Simulation summary

r²SCAN on HSE06 geometries run on GaN, beryllium–zinc defect pair (Be_{Ga}–Zn_{Ga}), charge -1, spin 1/2, about C1 symmetry, nucleus: Ga with 4 N at 1.94 to 1.95 Å, 1.95 Å from the atom with the most spin (remark: the isotropic part lacks core polarization; in a test radical the isotropic part was over 25% off the all-electron value) finished: ⁶⁹Ga isotropic hyperfine coupling = -97.8 MHz, ⁶⁹Ga anisotropic hyperfine parameter b (A∥ = a + 2b) = -1.17 MHz
r²SCAN+rVV10 run on substrate-free ZrO2 film with a thickness of 6 cation layers, cut parallel to the (001) plane of the polar Pca21 crystal, polar along c, 1×2 in-plane supercell, 2 ion pairs adsorbed (OH⁻ on the positive side, H⁺ on the negative side), 1 substitutional magnesium on zirconium sites and 1 oxygen vacancy per 53 Å² supercell, dopants in the cation plane nearest the positive polar surface (remark: not checked against measurements; the doped film is only metastable; includes a lasting rearrangement of the host; sensitive to the arrangement of H; the k-mesh can miss a band edge) finished: ionisation energy of the positively polarised face = 6.15 eV, ionization potential (IP) of the negative polar face = 5.47 eV, electron affinity of the positive polar surface = 2.61 eV, electron affinity (EA) on the face with negative polarisation charge = 1.92 eV, computed band gap (counting any surface states) = 3.5 eV
r²SCAN + T-matrix and Boltzmann transport run on ZnO, substitutional nitrogen on the oxygen site (N_{O}), uncharged, spin moment 1 μB per defect, 1e20 defects per cm³ (remark: this method missed its lab check; leaves out scattering by the defect's spin or reorientation; the change in the bonds probably reaches beyond the atoms calculated; the longest shear waves are probably too slow) finished: mean phonon-defect scattering rate at 0.5 THz (mass perturbation only) = 1.1e-05 ns⁻¹, mean phonon-defect scattering rate at 1 THz (mass perturbation only) = 0.00016 ns⁻¹
HSE06-D3(BJ)//r²SCAN+rVV10 run on bare α-Al2O3(0001), reaction Ta(NMe2)5 → Ta(NMe2)4* + NMe2* (dissociative adsorption), 1.37 nm² supercell (remark: not checked against measurements) finished: E_ads before reaction (negative = bound) = -3.08 eV, relative energy of the product (non-interacting reactants taken as zero) = -4.50 eV, ΔE from isolated reactants to the product in its lowest-energy configuration found = -4.71 eV
rev-vdW-DF2 run on *PF2 → *PF + *F over Rh(100) (remark: this method missed its lab check) finished: activation energy from the adsorbed reactant = 0.43 eV
rev-vdW-DF2//r²SCAN+rVV10 run on H-terminated Si(110) (one H per surface Si atom), etch step (*Si)(*SiH)2SiH + H2O(g) + H2O(g) → (*SiH)2SiH(OH) + *SiH + H2O(g) (H2O breaking the Si-Si back bond, with a second H2O as the proton's relay), 1.25 nm² surface cell (remark: r2SCAN+rVV10 missed its lab check on barriers; a higher saddle may lie on the way; a lower path may exist; the saddle covers only a later part of the step) finished: activation barrier relative to the adsorbed reactants = 1.68 eV, TS energy relative to isolated reactants = 1.19 eV
PBEsol on r²SCAN geometries run on TaN (P-62m, No. 189), cobalt diffusing by the vacancy mechanism, Ta-site species + V_Ta pair, chemical-potential range cut off by elemental precipitation or spontaneous vacancies, stability against other compounds not imposed (remark: the same calculation in r2SCAN missed its lab check; may not be converged with the cell's size; a lower path may be missing; diffusion in real samples may be far faster) finished: activation energy of diffusion with equilibrium vacancies, Ta-rich = 6.65 eV, activation energy of diffusion with equilibrium vacancies, N-rich = 3.96 eV
r²SCAN run on amorphous oxide with a metal composition of In:Ga:Zn = 1:2:1, O atom (bonded to 2 Ga and 2 Zn; 3.39 Å from the defect) at an O vacancy (charge 0; the missing O was bonded to 2 Ga and 1 Zn; nearest metals Ga at 1.6 Å, Ga at 1.9 Å, Zn at 2.6 Å, Ga at 3.0 Å and Ga at 3.1 Å) (remark: not checked against measurements; a learned potential made the glass; with the core hole its sign may differ) finished: O 1s binding energy shift in the initial-state approximation, relative to the O mean in the pristine film = 0.64 eV, initial-state contribution to the O 1s binding energy shift, referenced to the same atom with no defect present = -0.16 eV
LAK with a full core hole on r²SCAN geometries run on amorphous oxide with a metal composition of In:Ga:Zn = 2:1:1, O atom (of a hydroxyl; neighbours Ga at 1.98 Å (which has 4 O), Zn at 2.26 Å (5 O), In at 2.28 Å (6 O); H at 1.016 Å; 1.02 Å from the defect) at interstitial H (charge +1; as a hydroxyl; nearest metals Ga at 2.3 Å, Zn at 2.5 Å, In at 2.7 Å, Ga at 2.7 Å and Zn at 2.8 Å) (remark: such values missed their lab check; a learned potential made the glass) finished: chemical shift of the O K absorption edge onset vs. the same atom with the defect absent = 1.80 eV, O K-edge absorption centroid shift relative to the same atom without the defect = 1.19 eV
PBEsol on r²SCAN+rVV10 geometries run on (In, F) co-substituted perovskite BaZrO3 (1 In on Zr sites and 1 F on O sites per 8 formula units), unstressed, most stable arrangement identified, Pm space group, pseudo-cubic notation with a ≤ b ≤ c (remark: not checked against measurements; its symmetry isn't settled) finished: average a-axis dynamical effective charge of indium = 3.93 e, average Z*bb(In) = 3.94 e, average dynamical effective charge of indium in the c direction = 3.31 e, average a-axis dynamical effective charge of oxygen = -2.86 e, average Z*bb(O) = -2.89 e, average dynamical effective charge of oxygen in the c direction = -2.77 e
rev-vdW-DF2 run on the reaction Si2H6* → SiH3SiH2* + H* on Si-terminated tetragonal MoSi2(112) precovered with 4.8 Cl per nm², 1.24 nm² cell (remark: this method missed its lab check on clean surfaces' barriers; the surface itself rearranges; the layer rearranges into a higher form than its reference, and a lower one may exist; any barrier to entering the layer is left out; only an estimate, as no saddle converged) finished: Ea,app (from the gas-phase reactant) = 0.01 eV
PBEsol on r²SCAN geometries run on InGaZnO4, recoiling O atom, layered, Ga/Zn-ordered structure, axes b < a < c, bonded to 2 Ga and 2 Zn, 182-atom cell at 0 K, kicked along [0.39 -1 -0.17], 62° from pointing at a bonded neighbour, on a line that passes 0.5 Å from the O atom 4.2 Å ahead, one trajectory after a recoil of 14.3 eV (remark: not checked against measurements; may be off, as a trajectory didn't conserve energy well; may depend on the k-points and the cell's size) finished: maximum potential energy along the trajectory relative to the perfect crystal = 9.89 eV